Calculated properties

Task: estimate the r2SCAN+rVV10 result for a rearranged form of bare β-Ga2O3(010), after replacing 7.3 O per nm² by S (periodic surface cell, 1.37 nm² in area) (remark: a rebuilt layer, which a real surface needn't reach; from a provisional projection).
Answer: mean ICOHP per S-Ga bond, added S with 3 Ga neighbors -4.87 eV and average covalent bond order ICOBI between S and Ga for newly added S bonded to 3 Ga 0.71